Calculated properties

Carbon in an interstitial position in In3Te2 in R-3m, rhombohedral was studied in r2SCAN+rVV10, where its binding energy of a single interstitial C atom equals -3.50 eV, its effective volume of one added carbon atom equals 5.1 Å3 and its change in the cell's net magnetic moment due to a single carbon interstitial equals 0.00 μ_B.

Within r2SCAN, carbon in an interstitial position in ScHf4N5 in R-3m, rhombohedral (remark: with one N atom pushed out of its site) is found to have a binding energy of a single interstitial C atom of -4.08 eV and an effective volume of one added carbon atom of 11.9 Å3.

Interstitial C in V3B2 in P4/mbm was studied in r2SCAN, where its binding energy of a single interstitial C atom equals -1.19 eV, its effective volume of one added carbon atom equals 7.5 Å3 and its change in the cell's net magnetic moment due to a single carbon interstitial equals 0.00 μ_B.

Carbon in an interstitial position in Ta4BTe8 in Pbam, orthorhombic was studied in r2SCAN+rVV10 (remark: with the framework broken), where its binding energy of a single interstitial C atom equals -1.37 eV.

Interstitial C in Ba4Nb2O9 in P63/m was studied in r2SCAN, where its binding energy of a single interstitial C atom equals -3.91 eV, its effective volume of one added carbon atom equals 9.3 Å3 and its change in the cell's net magnetic moment due to a single carbon interstitial equals 2 μ_B.

Carbon in an interstitial position in Co4Ni3 in P6_3/m, hexagonal was studied in r2SCAN, where its binding energy of a single interstitial C atom equals -1.40 eV, its effective volume of one added carbon atom equals 7.8 Å3 and its change in the cell's net magnetic moment due to a single carbon interstitial equals -1.04 μ_B.

Within r2SCAN, a carbon interstitial in HfNb2C2 in Immm, orthorhombic is found to have a binding energy of a single interstitial C atom of 1.50 eV, an effective volume of one added carbon atom of -1.1 Å3 and a change in the cell's net magnetic moment due to a single carbon interstitial of 0.00 μ_B.

Within r2SCAN+rVV10, carbon in an interstitial position in Hg2ZnTe3 in Cc, monoclinic (remark: with the framework broken) is found to have a binding energy of a single interstitial C atom of -4.76 eV.

A carbon interstitial in Ti5VC6 in C2/m, monoclinic was studied in r2SCAN, where its binding energy of a single interstitial C atom equals -2.91 eV, its effective volume of one added carbon atom equals 7.5 Å3 and its change in the cell's net magnetic moment due to a single carbon interstitial equals 0.00 μ_B.

Within r2SCAN, carbon in an interstitial position in FeB-type TiSi is found to have a binding energy of a single interstitial C atom of -1.66 eV, an effective volume of one added carbon atom of 4.7 Å3 and a change in the cell's net magnetic moment due to a single carbon interstitial of 0.00 μ_B.

Within r2SCAN, carbon in an interstitial position in Co28Al in I-43m, cubic is found to have a binding energy of a single interstitial C atom of -1.27 eV, an effective volume of one added carbon atom of 4.9 Å3 and a change in the cell's net magnetic moment due to a single carbon interstitial of -1 μ_B.

Within r2SCAN, carbon in an interstitial position in NiGe2 in Cmce, orthorhombic is found to have a binding energy of a single interstitial C atom of -3.07 eV, an effective volume of one added carbon atom of 11.6 Å3 and a change in the cell's net magnetic moment due to a single carbon interstitial of 0.00 μ_B.

Within r2SCAN, carbon in an interstitial position in orthorhombic LaInO3 in Pnma, orthorhombic (remark: with one O atom pushed out of its site) is found to have a binding energy of a single interstitial C atom of -5.27 eV and an effective volume of one added carbon atom of 12.6 Å3.

Within r2SCAN, carbon in an interstitial position in Ba2Nb5O9 in P4/mmm, tetragonal is found to have a binding energy of a single interstitial C atom of -0.11 eV, an effective volume of one added carbon atom of 7.4 Å3 and a change in the cell's net magnetic moment due to a single carbon interstitial of 0.00 μ_B.

Carbon in an interstitial position in Sc4HfN4 in R-3m, rhombohedral was studied in r2SCAN, where its binding energy of a single interstitial C atom equals 2.27 eV, its effective volume of one added carbon atom equals 0.1 Å3 and its change in the cell's net magnetic moment due to a single carbon interstitial equals 0.00 μ_B.

Within LDA, interstitial C in Ti2GeSi3 in C2221 is found to have a binding energy of a single interstitial C atom of -2.20 eV, an effective volume of one added carbon atom of 2.5 Å3 and a change in the cell's net magnetic moment due to a single carbon interstitial of 0.00 μ_B.

Within r2SCAN, carbon in an interstitial position in Co7Ga3 in C2/m, monoclinic is found to have a binding energy of a single interstitial C atom of -1.10 eV, an effective volume of one added carbon atom of 6.5 Å3 and a change in the cell's net magnetic moment due to a single carbon interstitial of -1.4 μ_B.

Interstitial C in SmPt4Al6 in P-6m2 was studied in MS2 (remark: 4f moments left out), where its binding energy of a single interstitial C atom equals -2.58 eV, its effective volume of one added carbon atom equals 4.7 Å3 and its change in the cell's net magnetic moment due to a single carbon interstitial equals 0.00 μ_B.

Within r2SCAN, carbon in an interstitial position in Mg6In2N in P4/mmm, tetragonal is found to have a binding energy of a single interstitial C atom of -1.20 eV, an effective volume of one added carbon atom of 3.5 Å3 and a change in the cell's net magnetic moment due to a single carbon interstitial of 0.00 μ_B.

Within r2SCAN+rVV10, carbon in an interstitial position in Cd3Se2S in Cc, monoclinic is found to have a binding energy of a single interstitial C atom of -4.89 eV, an effective volume of one added carbon atom of 16.7 Å3 and a change in the cell's net magnetic moment due to a single carbon interstitial of 2 μ_B.

Within r2SCAN, carbon in an interstitial position in Sc2Tc3Si4 in P2_1/c, monoclinic is found to have a binding energy of a single interstitial C atom of -1.42 eV, an effective volume of one added carbon atom of 5.8 Å3 and a change in the cell's net magnetic moment due to a single carbon interstitial of 0.00 μ_B.

Carbon in an interstitial position in Zr10Si3Sb3 in P-62m, hexagonal was studied in r2SCAN, where its binding energy of a single interstitial C atom equals 2.44 eV, its effective volume of one added carbon atom equals -2.7 Å3 and its change in the cell's net magnetic moment due to a single carbon interstitial equals 0.00 μ_B.

Carbon in an interstitial position in Sc5HfN4 in C2/m, monoclinic was studied in r2SCAN, where its binding energy of a single interstitial C atom equals 2.17 eV, its effective volume of one added carbon atom equals 2.0 Å3 and its change in the cell's net magnetic moment due to a single carbon interstitial equals 0.00 μ_B.

Within r2SCAN+rVV10, carbon in an interstitial position in ordered Hg0.4Cd0.4Zn0.2Te in I-4m2, tetragonal is found to have a binding energy of a single interstitial C atom of -4.53 eV, an effective volume of one added carbon atom of -6.0 Å3 and a change in the cell's net magnetic moment due to a single carbon interstitial of 0.00 μ_B.